Compound, Space group, System, Theory, Work function [eV]
tetragonal intermetallic Nb2W(001), I4/mmm, 19.4-Å-thick slab, DFT (LDA), 4.10
rhombohedral ordered Mg0.25Zn0.75Rh(11-20), R-3m, 8.5-Å-thick slab, DFT-HSE06, 4.57
orthorhombic intermetallic YIrZn(100), Cmcm, 6.2-Å-thick slab, DFT-PBEsol, 3.67
yttrium palladium telluride (Y5PdTe4), -, "slab cut parallel to the (110) plane, thickness ≈ 13 Å, indices referred to the ordered cell", DFT-PBEsol, 3.42
orthorhombic intermetallic YPd2Ga(100), Pnma, 3.6-Å-thick slab, DFT-HSE06, 4.15
Ti6PtTe2, P-62m, "(10-10) surface, 12.5 Å film", HISS, 3.91
ScZrTi2P2, I4mm, "(100) surface, 7.3 Å film", DFT-PBEsol, 3.67
Y3Cu4Si2, C2/m, "(110) surface, 7.6 Å film", DFT-HSE06, 3.90